DFT results

crystal, space group, method, remark, formation energy [eV/atom], experiment
TiTe₃, No. 11, HSE06+D3(BJ), -, -0.6, -
ordered TiPtS₃Te₀.₅Se₀.₅, No. 8, LDA, doubtful: it includes the strain energy of another functional's geometry, -0.9, -
ordered Sn₀.₂₅Si₀.₇₅, No. 160, rev-vdW-DF2, doubtful: it includes the strain energy of another functional's geometry, 0.1, -
TiRhAs, No. 216, PBEsol, -, -0.9, -
LiSc₂In, No. 63, PBEsol, -, -0.3, -
ordered CuIn₀.₅Ga₀.₅S₂, No. 121, PBEsol, -, -0.6, -
Al₃PSb₂, No. 156, PET-OMat-S+D3(BJ) (machine-learned potential), -, -0.2, -
ZrZnGe2, P4/nmm, r²SCAN, -, -0.5, -
BaLa₂Zn₂, No. 65, r²SCAN+SOC, -, -0.2, -
MgHg2SeTe2, P3m1, PET-OMat-S (machine-learned potential), -, -0.4, -
chalcopyrite ZnSnAs₂, -, HSE06, -, -0.3, formation enthalpy = -58.6 kJ/mol
NbSi, No. 63, HSE06, doubtful: it includes the strain energy of another functional's geometry, -0.7, -
Rb₂NaCaF₆, No. 225, LAK, doubtful: it includes the strain energy of another functional's geometry, -3.1, -
RbCu3TeSe, P3m1, WC, -, -0.1, -
SnPbSe₄O₁₂, No. 2, WC, -, -0.7, -
CsKLi2O2, Cm, r²SCAN, -, -1.5, -
Y₂NBi, No. 129, HSE06, -, -1.5, -
ZrNbAlC, P63mc, r²SCAN, -, -0.7, -
CaZrPbO₅, No. 2, SevenNet-0 (machine-learned potential), -, -2.3, -
ordered ScTe₀.₅S₀.₅, No. 160, PET-MAD-S 1.6 (machine-learned potential), -, -1.7, -
YNiSb, F-43m, LDA, -, -1.0, -
Cd₄Zn₂SeS₃Te₂, No. 5, PBEsol, -, -0.5, -
ordered Ba₂.₅Sr₀.₅OSe₂, No. 12, SevenNet-l3i5 (machine-learned potential), -, -2.1, -
MgBeAsH, No. 156, PBEsol, -, -0.3, -